Computed values

gaseous Mo(EtCp)(CO)2, name: dicarbonyl(ethylcyclopentadienyl)molybdenum; G0W0@ωB97X-D3(BJ)//ωB97X-D3(BJ) (remark: not checked against measurements); binding energy of occupied level 13 (counted from the highest, with levels of like energy grouped) 14.7 eV; binding energy of occupied level 14 (counted from the highest, with levels of like energy grouped) 14.8 eV; binding energy of occupied level 15 (counted from the highest, with levels of like energy grouped) 14.8 eV; binding energy of occupied level 16 (counted from the highest, with levels of like energy grouped) 15.0 eV; binding energy of occupied level 17 (counted from the highest, with levels of like energy grouped) 15.7 eV; binding energy of occupied level 18 (counted from the highest, with levels of like energy grouped) 17.1 eV
O_i point defect near the interface of a-La2O3 on a-SiO2, distance to interface 1 = 5.3 Å, in a-La2O3, local coordination 3 La + 1 O at q = +2, 4 La at q = -2; DFT-r2SCAN (remark: one site in one model; a metastable level in HSE06; includes a wider rearrangement of the stack; the defect moves or rebonds away from this site; the same calculation in HSE06 missed its lab check); transition level above valence band of amorphous La2O3 (-1/-2) 0.43 eV
amorphous InGaO_x (In/Ga = 2/1), O atom (bonded to 3 In and 1 Ga; 3.95 Å from the defect) at interstitial H (charge -1; as a hydroxyl; nearest metals Ga at 2.5 Å, In at 2.6 Å, In at 2.7 Å, Ga at 2.8 Å and In at 3.5 Å); LAK on r2SCAN geometries (remark: such values missed their lab check; a learned potential made the glass; it may ionize in a larger cell; metals trap two of the electrons, and in HSE06 such forms are almost never as stable as charge +1); quadrupole coupling C_Q of ¹⁷O 2.08 MHz
zinc-blende GaAs (space group F-43m), Ag on Ga's site, net spin 2 μB at charge 0 and 1 μB at charge -1; HISS (remark: this method missed its lab check); transition level above valence band (0/-1) 0.38 eV; transition level below conduction band (0/-1) 1.34 eV [measured: GaAs (F-43m): defect level above the valence band 0.23 eV (for Ag, acceptor, substitutional, DLTS), defect level above the valence band 0.239 eV (for Ag, acceptor)]
the reaction Ir(hfac)(CO)2* → Ir(hfac)(CO)* + CO* on Ir(111) precovered with 5.6 CO per nm², 1.61 nm² cell, hfac: hexafluoroacetylacetonate; RPBE//rev-vdW-DF2; energy of the transition state relative to the gas-phase reactant 2.67 eV; energy of the transition state less that on the clean surface, both relative to the gas 2.51 eV
cubic HfN (space group Fm-3m), Bi diffusion by exchange with a vacancy, on the N sublattice, in a pair with one N vacancy; PBEsol on r2SCAN geometries (remark: the same calculation in r2SCAN missed its lab check); activation energy of diffusion at a fixed vacancy concentration 2.83 eV
O vacancy with 2 added H atoms near the amorphous HfO2/amorphous InGaZn4O7 interface, at a depth of 1.8 Å in amorphous InGaZn4O7 from interface 1; DFT-HSE06 (remark: one site in one model; a lower structure may be missing; the passivant doesn't stay bonded at the defect; binding against interstitial H probably comes from the glass's unlike sites, not an attraction; not checked against measurements); binding energy (positive if bound) relative to 2 separate atoms of interstitial H 5.8 Å into the amorphous InGaZn4O7 (Fermi level at mid-gap of amorphous InGaZn4O7) 0.68 eV
interstitial Si near the interface of Si4O5N2 on Si(001), 1.2 Å into the Si from interface 1, bonded to 1 N + 1 O + 1 Si at charge +2, bonded to 1 N + 3 Si at charge 0; DFT-r2SCAN (remark: one site in one model; the same calculation in HSE06 missed its lab check); transition level above valence band of Si (+2/0) 0.11 eV